Crystal	Case	Method	Remark	Result
gas-phase reaction WO2(OMe)2 → WO2(OMe) + OMe	-	PBE0-D3(BJ)	-	reactant W-O distance to the leaving group 1.855 angstrom; cumulative Wiberg-Mayer bond order of the leaving ligand to the remaining fragment 0.90; relaxed force constant of the cleaved bond, before cleavage 455 N/m; q_Bader(LG), reactant (LG = leaving group) -0.53 e; De (frozen fragment geometries) 465 kJ/mol
aminated m-HfO2(001) with 3.8 bridging NH2/nm² and 3.8 bridging OH/nm²	full inhibitor layer of butanethiol (bound by BuSH + NH2* → C4H9S* + NH3), 1.06 nm² cell, 3.8 molecules per nm²	HSE06-D3(BJ)//r²SCAN+rVV10	r2SCAN+rVV10 missed its lab check on layers' densities and losses; the slab has a lower form	mean ΔE_rxn per molecule -0.58 eV; ΔE for re-adding the most weakly bound molecule to the layer -0.70 eV